DFT results

- amorphous InGaZnO4 network, one H2O molecule, diffusion bottleneck in a single cell, its center 1.65 Å from the closest atom of the guest-free glass, closest contact d(H–O) = 1.35 Å: r²SCAN+rVV10 (remark: not checked against measurements; a learned potential made the glass; bonds of the glass change; for the intact gas, which may also react with the glass; the gas reacts beyond the saddle) percolation barrier for permeation through the glass, measured from the free gas 2.53 eV, Ea for diffusion (highest transition state on the easiest route through the glass vs. the most stable site) 2.99 eV, ΔE_ZPE for the barrier to permeation 0.09 eV
- SiClN(C(CH3)(NCH(CH3)2))(CH(CH3)2) adsorbed on Si-terminated NiSi2(111): r²SCAN+rVV10//rev-vdW-DF2 (remark: the same calculation in rev-vdW-DF2 missed its lab check) formation energy against CH4(g), NH3(g), SiH4(g), HCl(g) and H2(g) 5.23 eV
- GeAsSe [Pnna, No. 52], P_i defect: G0W0@r²SCAN + r²SCAN+rVV10 relaxation energies (remark: a lower state may be missing; the guest may have taken a host atom's site; a charge may not be stable; not converged with the cell's size; not checked against measurements) (+2/+1) charge transition level above the VBM 0.56 eV
- Ta [Im-3m, No. 229], free-standing wire, 1.73 nm across and running along [111],, 37 atoms per period: PBEsol + non-self-consistent spin-orbit coupling on rescaled r²SCAN geometries (remark: functionals differ widely on its moments; its moments gain little, and may vanish with more k-points) density of states at the Fermi level 0.986 states/(eV atom)
- diamond-cubic Ge [Fd-3m], N on Ge's site next to interstitial H, in its lowest form at each charge: r²SCAN (remark: one charge would lose its carrier to a band) (0/−1) charge transition level above the VBM 0.44 eV, dε(0/-1)/dP, referenced to the VBM 33 meV/GPa, d(EC − ET)/dp, 0/-1 level 14 meV/GPa
- reaction Ru(PhEt)(chd)* → Ru(chd)* + PhEt* on Ru(10-11), PhEt: ethylbenzene, chd: 1,3-cyclohexadiene: rev-vdW-DF2 (remark: this method puts whole depositions too far uphill) reaction energy relative to isolated adsorbed species, without coadsorbate interactions -3.18 eV
- orthorhombic Pca2_1 ZrO2 with La and Al on 6.25% and 6.25% of the cation sites and compensating V_O on 3.12% of the O sites, mechanically free, single SQS configuration Zr28La2Al2O62, uniform polarization flip, spacer layers turn polar and polar layers turn into spacers: r²SCAN+rVV10 (remark: not checked against measurements; the polar phase is strongly distorted; includes an atom's hop to another site) polarization reversal barrier 28.8 meV per formula unit, ΔE between final and initial polarization states, E_final − E_initial, with dopants kept on their original sites 22.3 meV per formula unit, Ps along c (ΔP/2) 41.8 μC cm⁻²
- bare C54-TiSi2(001), reaction MoCl5 → MoCl4* + Cl* at a full inhibitor layer of pyridine (bound by pyridine → C5H4N* + H*; 3.8 per nm²), less one molecule per cell,, 1.57 nm² cell: optB88-vdW//r²SCAN+rVV10 (remark: not checked against measurements; other bonds change too; the inhibitors move aside, over an unknown barrier; the slab has a lower form) reaction energy from the separated reactants to the adsorbed products -5.34 eV
- wurtzite Al0.67Sc0.33N with Ga on 16.7% of the cation sites, (0001) film at +1% biaxial strain, one quasi-random Al24Sc16Ga8N48 cell, uniform polarization reversal through the layered hexagonal structure: HSE06 on r²SCAN+rVV10 geometries (remark: not checked against measurements) polarization reversal barrier 208.4 meV per formula unit
- gas-phase reaction Ir(EtCp)(CO)2 → Ir(EtCp)(CO) + CO: PBE0-D3(BJ) R(Ir-C_LG) in the reactant, LG = leaving group 1.843 Å, total Wiberg-Mayer bond order to the leaving ligand 1.13, relaxed stretching force constant of the bond being broken 441 N/m, Q_Bader(L), L = leaving ligand, reactant geometry -0.19 e, De (frozen fragment geometries) 325 kJ mol⁻¹
- ZrAl [Cmcm, No. 63], random distribution of zirconium vacancies, 6.2 defects per 100 lattice sites, i.e. 12% of the Zr sublattice: r²SCAN on PBEsol geometries (remark: many defects may have changed form on relaxing) approximate Zr share of the projected DOS at the Fermi level 92 %, approximate Al share of the projected DOS at the Fermi level 8 %
- CHNH2* → CNH2* + H* on the Mo/N-terminated β-Mo2N(001) surface: optB88-vdW//rev-vdW-DF2 (remark: not checked against measurements) reaction energy relative to isolated adsorbed species, without coadsorbate interactions -0.45 eV
- alpha-Al2O3 [R-3c], Mg on Al's site next to interstitial H, charge +2, spin 1, about C1 symmetry, nucleus: O with 3 Al at 1.88 to 2.00 Å, 2.72 Å from the atom with the most spin: HSE06 PAW-sphere p spin population of the atom 0.633 electrons
- SiMeCl3 adsorbed on amorphous HfO2 with 6.7 OH per nm², adsorbed as the whole molecule, 0.84 per square nanometre: ωB97M-V//r²SCAN+rVV10 (remark: not checked against measurements; one small patch, and a learned potential made the glass; at best metastable, as a reacted form is lower in r2SCAN+rVV10; a bond of the surface opens) adsorption energy E_ads (negative = exothermic) -1.20 eV
- c-Si, Mn_Si defect, charge +1, spin 1, about Td symmetry, nucleus: Si with 4 Si at 2.36 Å, 7.69 Å from the atom with the most spin, mean of 12 alike: DD-PBE0 on HSE06 geometries (remark: may be spin-contaminated; the isotropic part lacks core polarization) ²⁹Si Fermi contact term 0.78 MHz, silicon-29 dipolar hyperfine coupling constant (A∥ − A_iso)/2 0.65 MHz
- amorphous Ga-Zn oxide (Ga:Zn = 1:1), Zn atom (neighbours O at 1.81, 1.90 and 1.90 Å; nearest metal Zn at 2.92 Å; 2.35 Å from the defect) at an O vacancy (charge +2; the missing O was bonded to 1 Ga and 3 Zn; nearest metals Zn at 2.0 Å, Zn at 2.3 Å, Zn at 2.5 Å, Ga at 3.2 Å and Ga at 3.2 Å): r²SCAN (remark: such values missed their lab check; a learned potential made the glass; includes a lasting rearrangement of the glass) ⁶⁷Zn NQCC (C_Q) 55.3 MHz, EFG asymmetry parameter η 0.47
- decomposition of adsorbed Al(N(CH3)2)2(Me-amd) to adsorbed Al(N(CH3)2)2 and adsorbed Me-amd on the Al/Co-terminated (110) surface of CoAl, Me-amd: N,N'-dimethylacetamidinate: rev-vdW-DF2 (remark: the program warned about an electronic state) Al-N bond length in the transition state (breaking bond) 2.64 Å, imaginary frequency of the transition state (magnitude, rigid slab) 79 cm⁻¹, net atomic Bader charges summed over the adsorbate in the transition state -0.16 e, E_ZPE(TS) − E_ZPE(IS) -0.02 eV
- α-cristobalite SiO2(101) with 4.9 single silanols per nm², ordered monolayer of the aminosilane C22H49NSi (O-H* + R-SiMe2(NMe2) → O-SiMe2R* + HNMe2, R = octadecyl), 2.45 molecules per nm², 2 per cell: r²SCAN+rVV10 on rev-vdW-DF2 geometries (remark: not checked against measurements) per-molecule reaction energy ΔEr (from the uncoated surface and gaseous reactant, ΔEr < 0 favorable) -2.09 eV
- GeSi3 [P-4m2, No. 115], Zn_i defect, alloy with ordered site occupancies: r²SCAN with HSE06 band edges (remark: a lower state may be missing; this method missed its lab check) (+1/0) charge transition level above the VBM 0.46 eV, (+1/0) charge transition level below the CBM 0.46 eV
- aqueous cleavage of the Si-N bond of Si(OH)3-N(SiH3)2 (a cluster model of silicon nitride) by NH2OH (by its O), associative attack at 1 molar etchant, with 3 more water molecules included explicitly: ωB97M-V/SMD//B3LYP-D4 (remark: this method missed its lab check; ωB97M-V's Si-N barriers are far below those from measured etch rates) gas-phase electronic contribution to the activation free energy at 25 °C 1.0 kJ mol⁻¹, continuum solvation term of the activation Gibbs energy ΔG‡ at 25 °C 18.2 kJ mol⁻¹, contribution of the zero-point energy change to the free energy of activation at 25 °C 4.3 kJ mol⁻¹, thermal contribution to the activation enthalpy (excluding zero-point energy) at 25 °C -3.9 kJ mol⁻¹, entropy correction (-TΔS) to the Gibbs activation energy at 25 °C 63.4 kJ mol⁻¹
- beta-Si3N4, (C_Si–C_N) defect complex, charge +2, C1 but nearly Cs symmetry, local vibrational mode: the highest of 3, shared by the defect's C and C: PBEsol at r²SCAN's lattice harmonic vibrational frequency 1334 cm⁻¹
- HfSi [Pnma, No. 62], C_Si defect: r²SCAN (remark: not checked against measurements) ΔEf relative to the most stable C site (Hf-rich limit set by E_f = 0 for a native defect) 0.00 eV, ΔEf relative to the most stable C site (Si-rich limit set by E_f = 0 for a native defect) 1.83 eV, relative formation energy of C (most stable site = 0) at chemical potentials midway between the two limits 0.00 eV
- dissociative electron ionisation of an isolated SH molecule (products: S, H⁺, 2 e⁻): PBE0-D3(BJ)//ωB97X-D3(BJ) (remark: not checked against measurements) thermochemical threshold at 0 K 17.24 eV
- gas-phase dissociation InMe(NHtBu)⁺ → InMe + NHtBu⁺ (rearranged): ωB97M-V//ωB97X-D3(BJ) (remark: not checked against measurements) dissociation energy at 0 K 0.45 eV